When RuCp2 adsorbed on fluorinated anatase TiO2(001), with 4.7 terminal F per nm² (coverage 0.78 per nm², intact) is calculated with ωB97M-V//r²SCAN+rVV10 (remark: not checked against measurements; the real surface's reconstruction is left out), the adsorption energy, defined as E(adsorbate/surface) − E(surface) − E(free adsorbate) is -0.76 eV.
When the band of the Ga-N stretch of N bonded to two C and Ga (mixed with the antisymmetric Ga-N stretch of N bonded to three Ga and Si; one mode per cell) at the reacting site after the step SiMe3(NMe2) → SiMe3* + NMe2* on bare GaN(10-10) (1.0 nm² cell) is calculated with PBEsol (remark: the product may have lower forms), the mean length of the bonds involved in the stretch is 1.869 Å.
We ran transition-state theory on ωB97M-V//r²SCAN+rVV10 on the reaction PH2C(CH3)3(g) → PHC(CH3)3* + H* (dissociative adsorption; PHC(CH3)3 goes to the In atom and H to the Sb atom) at two bonded surface atoms (bare In and bare Sb) on InSb(110) clean surface (1.80 nm² cell) (remark: r2SCAN+rVV10 missed its lab check on barriers) and found that its log10 of the rate constant in s⁻¹ from the adsorbed state at 300 °C is -2.8, its log10 of the rate constant in s⁻¹ from the adsorbed state at 400 °C is -0.4 and its log10 of the rate constant in s⁻¹ from the adsorbed state at 500 °C is 1.3.
When the reaction NH3 → NH2* + H* (dissociative adsorption) on clean (111) surface of Cu (0.88 nm² cell) is calculated with r²SCAN+rVV10 (remark: not checked against measurements), the energy of adsorption before reaction, with negative values for bound states is -0.80 eV, the E_rxn (product vs. separated reactants) is -0.25 eV and the reaction energy at the most stable site found, from separated reactants to product is -0.42 eV.
We ran r2SCAN on O-vacancy-assisted migration of O-site S in rhombohedral LAO (R-3c, no. 167) (path: the lowest for long-range travel, charge +2) (remark: rough, as the host's stress is far from linear; a rival form or path lies close; an unconfirmed saddle; not checked against measurements) and found that its lowest principal component of the activation elastic dipole tensor, transition state minus the orientation average of the ground state (positive if the crystal expands) is -13.0 eV, its middle eigenvalue of ΔP = P_saddle − ⟨P_ground state⟩, with ⟨ ⟩ the average over orientations (positive for lattice expansion) is 7.7 eV and its largest principal value of the saddle-point elastic dipole tensor relative to the orientationally averaged ground-state dipole tensor (positive for lattice expansion) is 13.5 eV.
We ran rev-vdW-DF2 on dissociation of adsorbed SiH3CH3 into SiH2CH3* and H* on the Co/Si-terminated (100) surface of CoSi at an EtCp precoverage of 1.9 nm⁻² (1.56 nm² cell) (remark: this method missed its lab check on clean surfaces' barriers) and found that its reverse E_a relative to isolated adsorbed products is 0.49 eV and its apparent activation energy relative to the gas-phase reactant is -1.01 eV.
When O split-off from the MoO2(acac)2 adsorbate, leaving MoO(acac)2* and O*, on Mo(110) precoated with 11.4 Si per square nanometre (1.75 nm² cell, acac: acetylacetonate) is calculated with harmonic transition-state theory on optB88-vdW//rev-vdW-DF2 (remark: the same calculation in rev-vdW-DF2 missed its lab check on clean surfaces' barriers; the surface itself rearranges; only an estimate, as no saddle converged; may be too fast, as any rise to the separated fragments isn't counted), the 200 °C forward rate constant, log10(k/s⁻¹) is -1.3, the 300 °C forward rate constant, log10(k/s⁻¹) is 1.1, the 400 °C forward rate constant, log10(k/s⁻¹) is 2.8 and the log10 of the probability of reaction per surface impingement from the gas at 300 °C is 0.0.
We ran r²SCAN+rVV10 on the reaction Si-C + CH3OH → Si-OCH3 + H-C of one molecule with one Si-C bond in a-SiBCN (8 at.% H, Si28B24N54C8H10 supercell) (at one 1.9 Å bond picked as typical, with the attacked Si bonded to 2 N and 2 C, and the leaving C to 2 B and 2 Si at angles of 95°, 115° and 130° to the bond, in the product) (remark: the glass is a bond-switching model; other bonds change too; the attacked bond doesn't fully break) and found that its q_Bader(attacked Si) is 2.93 e, its net Bader charge on the departing C is -2.01 e, its QTAIM charge of the molecule's O atom is -1.41 e and its atoms-in-molecules (AIM) net charge of the transferred hydrogen is -0.04 e.
We ran LAK on r²SCAN geometries on a Zn atom (bonded to 5 O; to 4 O without the defect; 3.43 Å from the defect) at interstitial H (charge +1; as a hydroxyl; nearest metals Ga at 2.4 Å, Ga at 2.8 Å, Ga at 2.8 Å, Zn at 2.8 Å and Ga at 2.9 Å) in amorphous 1:2:1 indium-gallium-zinc oxide (remark: such values missed their lab check; a learned potential made the glass; includes a lasting rearrangement of the glass) and found that its ⁶⁷Zn C_Q is 27.4 MHz.
We ran harmonic transition-state theory on optB88-vdW//rev-vdW-DF2 on the reaction Ru(chd)(CO)3* → Ru(cyclo[CH2CHCHCHCHCH])(CO)3* + H* on Al-terminated RuAl(100) precovered with 1.2 chd per nm² (1.61 nm² cell, chd: 1,3-cyclohexadiene) (remark: the same calculation in rev-vdW-DF2 missed its lab check on clean surfaces' barriers; may be too fast, as any rise to the separated fragments isn't counted) and found that its 200 °C forward rate constant, log10(k/s⁻¹) is 2.9, its 300 °C forward rate constant, log10(k/s⁻¹) is 4.8 and its 400 °C forward rate constant, log10(k/s⁻¹) is 6.2.
We ran transition-state theory with Eckart tunneling on PW6B95-D3(BJ)//ωB97X-D3(BJ) on the gas-phase protolysis Cu(hfac)(cod) + HI → Cu(cod)I + Hhfac (Hhfac: hexafluoroacetylacetone (enol), cod: 1,5-cyclooctadiene, hfac: hexafluoroacetylacetonate) (remark: the same calculation in ωB97M-V missed its lab check on rates) and found that its log10 of the high-pressure-limit rate constant (cm³ molecule⁻¹ s⁻¹) at 100 °C is -14.9, its log10 of the high-pressure-limit rate constant (cm³ molecule⁻¹ s⁻¹) at 200 °C is -14.6, its log10 of the high-pressure-limit rate constant (cm³ molecule⁻¹ s⁻¹) at 300 °C is -14.5 and its log10 of the high-pressure-limit rate constant (cm³ molecule⁻¹ s⁻¹) at 400 °C is -14.3.
When adsorbed SiH3SiH2 on the Ni-terminated δ-phase Ni2Si(100) slab (lattice parameters b < a < c) with a preadsorbed Cl coverage of 5.7 nm⁻² (1.05 nm² cell) is calculated with RPBE//rev-vdW-DF2 (remark: the same calculation in rev-vdW-DF2 missed its lab check on clean surfaces; the layer rearranges into a higher form than its reference, and a lower one may exist; an adsorbate has partly split; a bond is so stretched that an adsorbate may be little more than its pieces), the adsorption energy penalty vs. the clean surface (positive = weaker binding) is 1.68 eV.
We ran optB88-vdW//rev-vdW-DF2 on the reaction Ru(dmbd)(CO)3* + O* → Ru(dmbd)(CO)2* + CO2* on Ru(10-15) (dmbd: 2,3-dimethylbutadiene) (remark: the same calculation in rev-vdW-DF2 missed its lab check; the barrier may be far too high, as the path may not begin at the reactant's lowest pose; only an estimate, as no saddle converged) and found that its energy barrier measured from the isolated adsorbed reactants is 1.41 eV.
We ran LC-ωPBE-D3(BJ)/SMD//B3LYP-D4 on the aqueous cleavage of the Sn-O bond of Sn(OH)3-OSn(OH)2CH3 (a cluster model of a tin-oxo resist) by H2O2 (keeping its O-O bond) (3 further explicit waters, etchant at 1 mol/L, a path on which the metal first binds the new group) (remark: this method missed its lab check; the change with temperature is unreliable; the metal has fewer neighbors than in many solids, so may react far more easily than its film; the metal may hold too few waters; ωB97M-V's barriers on metals are below measured ones; forms with a further bridge, which can be much lower, were left out) and found that its lg(k/s⁻¹) per bond from Eyring theory at 80 °C and c(etchant) = 1 mol/L is 5.8.
We ran RPBE//r²SCAN+rVV10 on the reaction SiH2(g) + NH2* → NH(SiH3)* (insertion in a surface bond) at a surface In atom on InN(0001) with H background coverage around the reaction site (H on three top atoms in four, a neighbouring In bears H, 1.30 nm² cell) (remark: not checked against measurements; a structure isn't fully relaxed; the surface rearranged as it relaxed) and found that its energy of adsorption before reaction, with negative values for bound states is -3.08 eV and its E_rxn (product vs. separated reactants) is -2.35 eV.
When the etch step (*GeH)(*Si)2Si(OH) + HBr(g) → (*GeH)(*Si)SiBr(OH) + *SiH (HBr breaking the Si-Si back bond) on Si0.5Ge0.5(100) with Si–Ge heterodimers capped by OH at Si and H at Ge, on alternate sides of the row (at a site where one Si atom starts bonded to O at 1.66, Si at 2.35, Si at 2.37, Ge at 2.47 Å, 1.22 nm² cell) is calculated with HSE06-D3(BJ)//r²SCAN+rVV10 (remark: not checked against measurements; one random arrangement of the alloy; other bonds change too), the product energy with respect to the separated reactants is -0.54 eV.
We ran r²SCAN on r²SCAN+rVV10 geometries on a C atom (bonded to N and 3 C; C-N 1.52 Å, C-C 1.53 Å) of intact adsorbed SiH2(NHtBu)2 on a-InGaZnO4 functionalized with OH at 6.9 groups/nm² (coverage 0.43 per nm²) (remark: one small patch, and a learned potential made the glass; the surface is metastable, as it has a lower form; a bond of the surface opens) and found that its Bader effective charge of carbon in the ground state is 0.32 e, its Bader charge on C in the core-hole state, including the charge of the hole is -0.74 e and its change in adsorbate Bader electron population from the ground state to the core-hole state (overestimates electron transfer) is 0.15.
When the reaction O-VOCl2* + H2O → O-VCl2(OH)2* (addition across a double bond; following O-H* + VOCl3 → O-VOCl2* + HCl; the grafted V is bonded to one O of the surface) on hydroxylated α-cristobalite SiO2(101) with 4.9 single silanols per nm² (1.63 nm² cell) is calculated with r²SCAN+rVV10, the Bader charge on the reacting V atom in the transition state is 2.23 e.
We ran harmonic transition-state theory on optB88-vdW//rev-vdW-DF2 on SiH4* ⟶ SiH3* + H* on a 4.0 nm⁻² Cp-precovered, Si-terminated CoSi2(111) surface (1.49 nm² cell) (remark: the same calculation in rev-vdW-DF2 missed its lab check on clean surfaces' barriers; the layer has a lower arrangement that the search missed; the barrier may be too high, as the path starts above the reactants' lowest state; the saddle has no imaginary mode on a rigid slab; the layer rearranges into a higher form than its reference, and a lower one may exist; DFT didn't follow the whole path) and found that its 200 °C forward rate constant, log10(k/s⁻¹) is 6.3, its 300 °C forward rate constant, log10(k/s⁻¹) is 7.1, its 400 °C forward rate constant, log10(k/s⁻¹) is 7.7 and its log₁₀ of the reaction probability per gas-surface collision at 300 °C, without blocking by the layer is -3.9.
When one carbon atom on suspended defect-free monolayer 1H-WS2 is calculated with HSE06-D3(BJ) on r²SCAN+rVV10 geometries (remark: r2SCAN+rVV10 missed the one such barrier measured; the top is a crossing of two spin states, not a saddle; partly strain, at r2SCAN+rVV10's lattice constant), the ΔE from the free atom to the saddle point for through-sheet diffusion is -0.70 eV.
We ran r2SCAN on Bi diffusion via vacancies in ditantalum nitride (P-31m, no. 162) (on Ta's site, paired with a vacancy of Ta) and found that its Bader charge on Bi in the most stable configuration is -0.46 e, its local magnetic moment on Bi in the most stable configuration is 0 μ_B, its relaxation volume in the lowest-energy state is 5.2 Å³, its shortest Bi-Ta distance in the lowest-energy state is 2.66 Å and its shortest Bi-N distance in the lowest-energy state is 2.96 Å.
We ran rev-vdW-DF2 on the surface step Al(CH3)3Cl* + Cu* → Al(CH3)2Cl* + Cu(CH3)* on the Al/Cu-terminated (001) surface of η2-CuAl, indexed with axes b < c < a (remark: this method missed its lab check) and found that its energy barrier measured from the isolated adsorbed reactants is 0.63 eV.
We ran r²SCAN with HSE06 band edges on an Ag atom occupying a B lattice site in Al7BN8 (Cm, no. 8) (an ordered alloy) and found that its zero-phonon line for electron capture in charge state -1 is 2.82 eV, its d_FC (electron capture, initial charge state -1) is 0.60 eV, its ⟨ħω⟩ (e⁻ capture, initial q = -1) is 77 meV, its lower bound on the Huang–Rhys factor S for electron capture in charge state -1 is 7.7, its classical activation energy for non-radiative electron capture by a centre of charge -1 is 2.08 eV and its PL FWHM (300 K, electron capture, initial charge -1) is 0.53 eV.
We ran r²SCAN ΔSCF on a F atom occupying an O lattice site next to a Zr atom occupying a Hf lattice site in monoclinic hafnia (charge +1, on the O site with 3 Hf at 2.04 to 2.14 Å, atom: Hf with 6 O at 2.04 to 2.22 Å and 1 F at 2.18 Å, 2.2 Å from the defect) (remark: such values missed their lab check, which had only other elements; the frozen core may make Hf's shifts 10 to 20% too large) and found that its ΔE_B(Hf 4f) relative to the perfect crystal is 0.53 eV, its initial-state term of ΔE_B(Hf 4f) (defective minus perfect crystal) is 0.51 eV and its final-state relaxation contribution to the Hf 4f BE shift from the perfect-lattice value is 0.02 eV.
When an In atom (bonded to 5 O; 3.93 Å from the defect) at two interstitial H from a split H2 (charge 0; as one H on metal and a hydroxyl; the metals nearest to either H are In at 1.9 Å, In at 2.4 Å, Ga at 2.4 Å, In at 2.5 Å and In at 2.9 Å) in amorphous ternary oxide containing indium and gallium in a mole ratio of 3 to 1 is calculated with r2SCAN (remark: such values missed their lab check, which had only other elements; a learned potential made the glass), the C_Q(¹¹⁵In) is 299 MHz and the asymmetry η_Q of the quadrupole coupling tensor is 0.35.
We ran r2SCAN on an O atom (bonded to 2 In and 1 Zn; 3.88 Å from the defect) at an O vacancy (charge +2; the missing O was bonded to 3 In and 1 Zn; nearest metals In at 2.2 Å, In at 2.4 Å, Zn at 2.7 Å, In at 2.7 Å and Zn at 2.9 Å) in amorphous 3:1:1 indium-gallium-zinc oxide (remark: not checked against measurements; a learned potential made the glass; without the cell's charged background, about 0.2 eV higher per unit of positive charge; with the core hole its sign may differ) and found that its initial-state ΔBE(O 1s) vs. the O mean in the defect-free film is 0.55 eV and its O 1s binding energy shift in the initial-state approximation, relative to the same atom without the defect is 0.22 eV.
When vacancy-compensated, anion-doped Pca2₁ ZrO2 with N on 3.12% of anion sites and 1.56% of O sites empty (clamped to the polar phase's (111) plane at -2% biaxial strain, in its own lowest orientation, Zr32O61N2 cell) is calculated with r2SCAN (remark: not checked against measurements), the shortest edge length of the pseudo-cubic unit cell is 5.052 Å, the pseudocubic lattice parameter b_pc, with a_pc ≤ b_pc ≤ c_pc is 5.084 Å and the max(a_pc, b_pc, c_pc) is 5.235 Å.
When an O atom (bonded to 2 In, 1 Ga and 1 Zn; 3.50 Å from the defect) at an O vacancy holding one H (charge -1; as H on metal; the missing O was bonded to 3 In and 1 Ga; nearest metals Ga at 1.8 Å, In at 2.2 Å, In at 2.4 Å, In at 2.5 Å and Ga at 3.4 Å) in amorphous 2:1:2 indium-gallium-zinc oxide is calculated with LAK on r²SCAN geometries (remark: such values missed their lab check; a learned potential made the glass; it may ionize in a larger cell; metals trap two of the electrons, and in HSE06 such forms are almost never as stable as charge +1), the nuclear quadrupole coupling constant C_Q of ¹⁷O is 1.57 MHz.
We ran r²SCAN+rVV10 on the removal of one surface atom as SiHBr(g) on Si(111)-(2×2) adatom/rest-atom model + 3.9 HBr/nm² (adsorbed on the bare surface) (1.53 nm² cell) (remark: not checked against measurements; a rebuilt layer, which a real surface needn't reach; an upper bound) and found that its energy required for removal at the least strongly held site found, any ligands being taken from the surface is 4.57 eV.
We ran rev-vdW-DF2 with spin-orbit coupling on bilayer CaCl2 in the CdI2 structure, parallel, AbC AbC stacked (sites lettered from the bottom, anions in capitals) (remark: not checked against measurements) and found that its VBM energy at 0.19 of the way from Γ to K, with the vacuum level above the slab set to zero is -8.161 eV, its layer-resolved VBM weight (layer 1, numbered bottom to top) is 50 %, its layer-resolved VBM weight (layer 2, numbered bottom to top) is 50 %, its conduction band minimum at M relative to the top vacuum level is -2.730 eV, its fraction of the CBM probability density in layer 1 from the bottom is 50 % and its fraction of the CBM probability density in layer 2 from the bottom is 50 %.
When the formation of C* and O* from CO* on Ir(211) already covered by 9.1 CO per nm² (1.09 nm² cell) is calculated with rev-vdW-DF2 (remark: this method missed its lab check on clean surfaces' barriers), the energy barrier for the surface reaction from the adsorbed initial state is 2.70 eV, the reverse E_a relative to isolated adsorbed products is 1.08 eV, the apparent activation energy relative to the gas-phase reactant is 1.07 eV and the E_TS(covered) − E_TS(clean), both relative to the gas phase is 1.46 eV.
When H interstitial near SiO2 on both polar faces of GaN (1.8 Å into the amorphous SiO2 from interface 1, the Ga face, (0001), of GaN against SiO2, bonded to 1 O at charge +1, bonded to 1 Ga at charge -1) is calculated with TASK (remark: one site in one model; the same calculation in HSE06 missed its lab check), the E_t − E_v (+1/-1), GaN is 1.80 eV.